DFT results

- Al2GeS (I-42d): HSE06 with spin-orbit coupling where it matters, at 300 K density-of-states mass of the holes in HSE06 1.79 mₑ
- Cd3SbBr2Cl (Pm): DFT-HSE06 density-of-states mass of the holes in HSE06 0.78 mₑ, density-of-states mass of the electrons in HSE06 0.22 mₑ, complexity factor of the holes in HSE06 3.2, hole mass in HSE06, in the lightest direction 0.13 mₑ, hole mass in HSE06, in the heaviest direction 2.61 mₑ, least vertical distance from the holes' band to the next, near its edge, in HSE06 0.67 eV
- MgCdO2 (R-3m): HSE06 with spin-orbit coupling where it matters, at 300 K density-of-states mass of the holes in HSE06 9.59 mₑ
- thortveitite-type Ca2As2O7: HSE06 with spin-orbit coupling where it matters, at 300 K density-of-states mass of the holes in HSE06 5.69 mₑ
- Sr2Zn3As2O2 (I4/mmm): HSE06 with spin-orbit coupling where it matters, at 300 K density-of-states mass of the holes in HSE06 0.78 mₑ
- AgZn2InS4 (silver zinc indium sulfide) (I-42m): HSE06 with spin-orbit coupling where it matters, at 300 K density-of-states mass of the holes in HSE06 1.58 mₑ
- CaAgInSe3 (calcium silver indium selenide) (Cm): HSE06 with spin-orbit coupling where it matters, at 300 K density-of-states mass of the holes in HSE06 2.76 mₑ
- 10H-ZnS: HSE06 with spin-orbit coupling where it matters, at 300 K density-of-states mass of the holes in HSE06 1.40 mₑ